Calculated properties

h-BN, Be_B–C_B pair, at the measured lattice, charge -1, spin 1/2, about Cs symmetry, nucleus: B with 3 N at 1.40 to 1.48 Å, 2.54 Å from the atom with the most spin
functional: hybrid DFT (HSE06)
remark: in a test radical the isotropic part was over 25% off the all-electron value
a_iso(¹¹B): 3.09 MHz
A_dip(¹¹B) (A∥ = A_iso + 2A_dip): 2.25 MHz